First-principles data

formula; symmetry; case; theory; B_0 [GPa]
NiB; No. 63; -; DFT (PBE); 260
CeNiAl₄; No. 63; -; DFT (PBE); 91
BaRu₄B₄; No. 86; -; DFT (PBE); 198
Y₄NiPt₃; No. 25; spin-paired calculation; r2SCAN meta-GGA; 101
MnHfF₈; No. 15; -; r²SCAN+rVV10; 94
KRe₃O₂N₄; No. 38; -; r²SCAN+rVV10; 107
CdSb; Pbca; -; r²SCAN+rVV10; 49
LaIr₃Si₂; No. 191; -; DFT (PBE); 197
Th₃CdN; No. 221; -; r2SCAN meta-GGA; 95
YZrSb; No. 139; -; r2SCAN meta-GGA; 79
WMo₃O₈; No. 1; -; r2SCAN meta-GGA; 282
monoclinic LiBO₂; -; spin-paired calculation; r²SCAN+rVV10; 68
Ni₂O₃; No. 60; -; DFT (PBE); 216
Ti₅MoSb₂; No. 140; -; r2SCAN meta-GGA; 125
TaO₂Cl; No. 62; -; r²SCAN+rVV10; 44
Au₂O₃; No. 43; -; r2SCAN meta-GGA; 104